an unsupported (-111) nanosheet comprising 6 cationic layers of m-HfO2 (P21/c) (with 2 H2O taken up on each face, doped with 2 N for O and 1 O vacancy per 44 Å² cell, dopants in the second cation layer) was studied in r2SCAN on r2SCAN+rVV10 geometries (remark: not checked against measurements), where its solution energy (taking up NH3 and giving off H2O) equals 3.277 eV per N. Within r2SCAN on r2SCAN+rVV10 geometries, a freestanding (100)-oriented Hf0.5Zr0.5O2 thin film 6 cation layers thick, cut from the ferroelectric orthorhombic Pca2_1 phase (polar axis c, Hf and Zr in alternate planes, 1×2 cell, bare, doped with 1 N for O and 1 F for O per 51 Å² cell, dopants in the second cation layer at the face with the lower vacuum level before doping) (remark: not checked against measurements; the doped film is only metastable) is found to have a solution energy (taking up HF and NH3 and giving off H2O) of 1.877 eV per N and a change on doping in the vacuum-level step (face with the higher vacuum level before doping minus face with the lower vacuum level before doping) of 0.37 eV.